Computed values

Calculations on ZrHSe [Cm] with r2SCAN+rVV10 yield an energy of formation of -1.18 eV per atom.